r²SCAN predicts that an O vacancy with added N near the interface of amorphous HfO2 on amorphous SiO2 (5.5 Å into the amorphous HfO2 from interface 1) (remark: one site in one model; the defect moves or rebonds away from this site; includes a wider rearrangement of the stack; an unsure charge correction; the same calculation in HSE06 missed its lab check) has a (+4/0) charge transition level above the a-HfO2 VBM of 1.40 eV.